Computed values

r²SCAN gives Gd2W4O15 (#14) a Pugh's ratio B/G of 1.72, a longitudinal wave speed c_L of 3.71 km/s, a speed of sound (transverse waves) of 2.12 km/s, an average speed of sound of 2.36 km/s, a Debye temperature θ_D of 277 K and a κ_L,min of 0.69 W/(m·K). r2SCAN+rVV10 shifted to the HSE06 gap gives SrCu2Te2 (P-3m1) a calculated onset energy in excess of the band gap E_g of 0.56 eV, a photon energy at which the direct absorption coefficient reaches 10 μm⁻¹ of 2.89 eV, a direct absorption coefficient at 589 nm of 0.12 per μm and an ideal solar cell efficiency for a 0.5 μm thick absorber with direct absorption only of 12.6 %. r²SCAN predicts that Ca2Au7Zn12 (P-3) has a density of states at the Fermi level with spin-orbit coupling of 0.32 per eV per atom. r²SCAN gives Ba3Au2Zn3 (#63) a color coordinate L* of 82, a CIE 1976 a* coordinate of 0.00, a CIE 1976 b* coordinate of 9 and a CIELAB chroma C* of 9. r²SCAN gives KLiFe2P2 (#99) an avg. spin mag. moment per Fe (own + induced) of 2.73 μB. r2SCAN+rVV10 predicts that C4H9N4Sb (P-1) has an electron band mass of 1.40 m_0. r²SCAN gives Sr2Rh4ZnSb3 (#115) a V/N of 21.2 Å³ per atom. r²SCAN predicts that Mg3Si6P8 (#212) has an average Bader charge of Mg of 1.63 e, an average Bader charge of Si of 1.53 e and an average Bader charge of P of -1.76 e.